Computed values

beta-silicon nitride, Cd_Si center, charge 0, spin 1, about Cs symmetry, nucleus: N with 2 Si at 1.71 Å and 1 Cd at 2.13 Å, 3.22 Å from the atom with the most spin
functional: HSE06 hybrid DFT
PAW-sphere p spin population of the atom: 0.446 electrons

Ge dangling-bond defect of the Ge_2O≡Ge type near the interface of Al2O3 on Ge(001), 0.3 Å into the Ge from interface 2, the lower (001) face of Ge against Al2O3, total charge 0, reaction: Ge-H + H′2 → Ge-H′ + HH′
functional: HSE06 hybrid DFT
remark: one path at one site in one model; not checked against measurements
E_FS − E_IS: 0.00 eV

CF3CO adsorbed on Ir(111) precovered with 5.8 O per nm², 1.03 nm² cell
functional: rev-vdW-DF2
closest O(ads)–Ir(surf) contact: 2.17 angstrom
closest C(ads)–Ir(surf) contact: 1.97 angstrom
O-C bond length of the adsorbed species: 1.26 angstrom
C–C bond length in the adsorbate: 1.55 angstrom
max. C-F bond length (adsorbate): 1.35 angstrom

HfAl2O5 in non-crystalline form, reaction Hf-O + NH3 → Hf-NH2 + H-O of one molecule with one Hf-O bond, lowest obtained in a survey of bonds of the same type
functional: r2SCAN on r2SCAN+rVV10 geometries
remark: the same calculation in r2SCAN+rVV10 missed its lab check on reaction energies; a learned potential made the glass; the search is unsure in glasses with a metal
energy of the product minus that of the free molecule plus the empty glass: -0.20 eV

Sn substituting for Cu at the (211) twin boundary in θ-CuAl2, 2.71 solute atoms per nm²
functional: r2SCAN + Landauer transport
remark: this method missed its lab check on pure metals' clean boundaries; may include another fault beside the boundary; a lower, rearranged form isn't counted; may not be converged
solute-induced increase in specific grain boundary resistance: 0.148 fΩ m²
resistance-area product: 1.06 fΩ m²
mean electron reflectivity: 50.3 %
area-normalised Landauer conductance, G/A: 0.4732 ×10¹⁵ S/m²

gaseous ZnMe2(PH3), name: dimethyl(phosphine)zinc
functional: binary-encounter-Bethe (BEB) theory on G0W0 levels//ωB97X-D3(BJ)
remark: not checked against measurements
total electron ionization cross section at 70 eV: 14.9 Å²
total electron ionization cross section at 100 eV: 14.5 Å²
total electron ionization cross section at 200 eV: 11.6 Å²
total electron ionization cross section at 500 eV: 7.10 Å²
total electron ionization cross section at 1000 eV: 4.42 Å²

bimolecular gas-phase exchange WBr5 + SiH2Cl2 → WBr4Cl + SiH2BrCl
functional: transition-state theory with Eckart tunneling on ωB97M-V//ωB97X-D3(BJ)
remark: not checked against measurements; strong spin-orbit coupling is left out
decadic logarithm of the fraction of reactive collisions in the infinite-pressure limit at 100 °C: -15.6
decadic logarithm of the fraction of reactive collisions in the infinite-pressure limit at 200 °C: -13.6
decadic logarithm of the fraction of reactive collisions in the infinite-pressure limit at 300 °C: -12.3
decadic logarithm of the fraction of reactive collisions in the infinite-pressure limit at 400 °C: -11.4

diamond-cubic germanium, As_Ge-Si_Ge, at the measured lattice, charge +1, C3v symmetry, local vibrational mode: the highest of 2, 2-fold degenerate
functional: r2SCAN meta-GGA
isotopic shift Δν in the harmonic approximation (³⁰Si relative to ²⁸Si at the Si atom of the defect): -10.3 cm-1

surface reaction MoF6* + SiH3* → MoF5* + SiH3F* on an Mo/Si-terminated (110) slab of tetragonal MoSi2
functional: RPBE//rev-vdW-DF2
remark: this method puts whole depositions too far uphill
Δ_rE for separately adsorbed species: -1.66 eV

freestanding (210)-oriented antipolar Pbca Hf0.5Zr0.5O2 thin film with a thickness of 8 cation layers, indexed with a = 10.0 Å, b = 5.2 Å, c = 5.1 Å, alternating Hf/Zr layers, coverage of 6 H2O per 73 Å² surface cell on each side
functional: one-shot HSE06 on r2SCAN+rVV10 orbitals and geometries
remark: this method missed its lab check; sensitive to the arrangement of H; the k-mesh can miss a band edge
bulk-referenced ionization potential on the side with the higher vacuum level: 7.23 eV
ionisation energy I from bulk E_v at the face with lower E_vac: 7.07 eV

gaseous Ni(C2H4)(CO), name: carbonyl(ethylene)nickel
functional: binary-encounter-Bethe (BEB) theory on G0W0 levels//ωB97X-D3(BJ)
remark: not checked against measurements
total electron ionization cross section at 50 eV: 12.3 Å²
total electron ionization cross section at 70 eV: 13.4 Å²
total electron ionization cross section at 100 eV: 13.6 Å²
total electron ionization cross section at 200 eV: 11.9 Å²
total electron ionization cross section at 500 eV: 7.75 Å²
total electron ionization cross section at 1000 eV: 4.94 Å²

initially bare Si(100), with buckled dimers (p(2×2)), then modified (added HBr: 5.1 per nm²), recoil ejection of SiHBr from the surface, kick along the outward normal to the group SiHBr as a whole, which has 2 Si-Si bonds to the surface and whose Si lies 2.12 Å below the highest atom, 1.18 nm² cell at 0 K, one trajectory after a recoil of 10.37 eV
functional: r2SCAN molecular dynamics
Δz(SiHBr, t = 121.1 fs): 3.52 angstrom
Δz(SiHBr, t = 147.5 fs): 4.03 angstrom

gas-phase protolysis Pt(MeCp)(CH3)Cl2 + HCl → Pt(MeCp)Cl3 + CH4
functional: r2SCAN-D4//ωB97X-D3(BJ)
remark: the same calculation in ωB97M-V missed its lab check on transition metals' reaction enthalpies
reaction enthalpy ΔH_r (298 K): -26.1 kJ mol⁻¹

one Ca atom on free-standing monolayer h-BN with a six-atom hole (one ring)
functional: r2SCAN+rVV10
remark: this method missed its lab check
binding strength at the deepest site, measured from the isolated atom (positive if bound): 6.36 eV
adsorption energy at the most stable site relative to bulk Ca, negative if more stable than the bulk: -4.13 eV
ΔE_min (ref. adatom on pristine sheet): -6.17 eV

amorphous phase of In-Ga-Zn-O with 1:2:1 cation stoichiometry, Ga atom (bonded to 5 O at 1.88 to 2.00 Å), quenched, defect-free, sample ID 7
functional: r2SCAN meta-GGA
remark: such values missed their lab check; a learned potential made the glass
C_Q (e²qQ/h) of ⁷¹Ga: -9.5 MHz
quadrupolar asymmetry parameter η_Q: 0.89

SiO2 (amorphous, surface OH: 4.1 nm⁻²), band of the Si-O stretch of OH bonded to Si (mixed with the bend of OH bonded to Si; motion of the slab's own bonds; the higher in wavenumber of 2 such; one mode per cell) at the reacting site after the step O-H* + Si(nPr)Cl3 → O-Si(nPr)Cl2* + HCl, simulation cell of 1.5 nm²
functional: r2SCAN+rVV10
remark: such values missed their lab check in r2SCAN+rVV10; one small patch, and a learned potential made the glass; the product may have lower forms
harmonic vibrational frequency: 960 cm-1